PBE run on PtSe2, sheet, two layers, turned 180°, Se over a deeper Se (remark: doubtful) finished: electron affinity = 4.33 eV
r²SCAN+D3(BJ) run on InGaSe₂, two-dimensional structure, parallel-stacked bilayer, Se on top of Ga (remark: doubtful) finished: electron affinity = 4.23 eV
PBEsol+D3(BJ)+SOC run on copper monoiodide (CuI), two-dimensional structure, bilayer, parallel stacking, I over I finished: electron affinity = 2.91 eV
PBE run on tungsten(IV) telluride (WTe₂), two-dimensional structure, two monolayers stacked with a 180° twist, tellurium over hollow sites finished: electron affinity = 3.57 eV